With PBE, we obtain for CoGe$_{3}$ [P4$_{2}$/mnm] a density of 6.616 g/cm³, a mean distance to the nearest neighbour of 2.325 Å, a lattice constant a of 6.603 Å, a lattice constant c of 6.374 Å and a mean distance from the Ge site to its first shell of neighbours of 2.695 Å.

Calculations on Pb$_{6}$SSe$_{5}$ [C2/m] with GFN1-xTB (tight binding) yield a volume of 25 Å³/atom.

With WC, we obtain for LiPSe2 [P4/mmm] a volume of 18 Å³/atom.

Calculations on NiO [R$\bar{3}$m] (-2.4% [0001] uniaxial strain) with PBEsol yield a lattice constant a of 2.950 Å, a lattice constant c of 6.919 Å, a density of 7.137 g/cm³, a mean distance to the nearest neighbour of 2.057 Å, a shortest distance from Ni to its first shell of neighbours of 2.057 Å and a longest distance from Ni to its first shell of neighbours of 2.057 Å. In the lab, unstrained NiO (NaCl type, rhombohedrally distorted, R-3m) shows a = 4.18 Å. In the lab, unstrained NiO (trigonal, R-3m) shows a density of 6.79 g/cm³ (296 K, X-ray density).